LDA run on triclinic LaO2 in P-1 finished: density of states within about 0.4 eV of the Fermi level = 0.744 states/eV per atom